Calculated properties

formula	space group	system	functional	result
tetragonal LaRhGeO	P4/nmm	-	r2SCAN	net magnetization 0.00 μB/atom
orthorhombic BaNi₂Si	Pmmn	-	r2SCAN	net magnetization 0.00 μB/atom
orthorhombic NbMoB	Cmcm	-	r2SCAN	elongation of the equilibrium morphology 1; flatness of the equilibrium crystal shape 1; area fraction of the dominant facet family in the Wulff shape 30 %; ⟨γ⟩_Wulff 3.20 J m-2; E_f of a 5 nm nanoparticle -0.235 eV/atom; equilibrium crystal shape (ECS) sphericity Ψ 0.96
tetragonal Nd₂PdSb₄	P-4m2	-	r2SCAN+rVV10	volume per atom 27.2 Å^3/atom
MgCd3Se4	I-42m	face: (0 0 1)	r2SCAN+rVV10	⟨γ⟩_Wulff 0.52 J m-2; area fraction of the dominant facet family in the Wulff shape 63 %; flatness of the equilibrium crystal shape 1.02; elongation of the equilibrium morphology 1; equilibrium crystal shape (ECS) sphericity Ψ 0.91; E_f of a 5 nm nanoparticle -0.787 eV/atom
Ba6IrO2	C2/m	-	r2SCAN	K0 21 GPa
orthorhombic Nb₄C₂P	Cmcm	(023) slab	r2SCAN	surface formation energy 2.10 J m-2
orthorhombic Hf₃B₃C	Cmcm	(111) slab	r2SCAN	WF 3.80 eV